DFT results

According to HSE, a neutral V<sub>O</sub> center in trigonal CsTiO<sub>6</sub>I (#149) (27 atoms/cell) has a calculated max. energy gap near E<sub>F</sub> of 3.623 eV and a calculated energy gap between occupied and unoccupied states of 3.623 eV. According to HSE, monoclinic Co<sub>3</sub>In<sub>2</sub>O<sub>8</sub> (#12) has a formation enthalpy of -1.34 eV atom⁻¹. According to HISS, a (110)-oriented tetragonal Sc<sub>5</sub>Ag<sub>4</sub>Zn surface (#123) (4.8 Å thin film) has an electron work function of 3.76 eV. At the GGA-PBEsol level, tetragonal Y<sub>3</sub>Lu<sub>3</sub>Ru<sub>4</sub>Ni<sub>2</sub> (#139) shows a formation enthalpy of -0.37 eV atom⁻¹.